Computed values

## AlN(101̄0) with NH₂ on every surface Al and H on every surface N, one per atom, reaction N-H* + MoO2Cl2 → N-MoO2Cl* + HCl (first ligand exchange), lateral cell area of 0.93 nm²
r2SCAN+rVV10 results
remark: not checked against measurements
binding energy before reaction (negative if bound): -1.63 eV
reaction energy ΔE, separated reactants → separated products: -0.18 eV
reaction energy at the most stable site found, from separated reactants to separated products: -0.46 eV
E(adsorbed products) − E(separated reactants), before desorption: -1.50 eV
energy needed to release the adsorbed product into the gas phase: 1.32 eV

## otherwise H-covered 4H-SiC(0001), reaction C3H8(g) → CH(CH3)2* + H* (dissociative adsorption) at two neighbouring top atoms (bare Si and bare Si), lateral cell area of 0.98 nm²
RPBE//r2SCAN+rVV10 results
remark: r2SCAN+rVV10 missed its lab check on barriers; a higher saddle may lie on the way; a spin crossing wasn't calculated; its electronic state is in doubt
ETS relative to separated reactants: 1.39 eV

## amorphous In-Ga-Zn oxide (In:Ga:Zn = 1:3:6), In atom (bonded to 5 O at 2.06 to 2.21 Å), defect-free, quenched sample 3
LAK on r2SCAN geometries results
remark: such values missed their lab check, which had only other elements; a learned potential made the glass
indium-115 quadrupolar coupling C_Q: 255 MHz

## amorphous oxide of In and Zn in the atomic ratio 1:5, Zn atom (bonded to 3 O; to 4 O without the defect; 2.40 Å from the defect) at interstitial H (charge -1; as a hydroxyl; nearest metals Zn at 2.4 Å, Zn at 2.5 Å, Zn at 2.5 Å, Zn at 2.6 Å and Zn at 2.7 Å)
LAK on r2SCAN geometries results
remark: such values missed their lab check; a learned potential made the glass; metals trap two of the electrons, and in HSE06 such forms are almost never as stable as charge +1; includes a lasting rearrangement of the glass
electric quadrupole interaction constant C_Q(⁶⁷Zn): 9.7 MHz